First-principles data

VPtSSe3 (Pm)
functional: r²SCAN+D3(BJ)
remark: without LO-TO splitting
highest zone-center phonon frequency: 432 cm-1

ordered Ga₀.₅Al₀.₅Se₀.₅S₀.₅ (No. 156), (0001)-plane biaxial strain: -1%
functional: PBEsol+D3(BJ)
energy relative to the unstrained cell: 1.841 meV/atom
mean in-plane stress, positive in tension: -1.297 GPa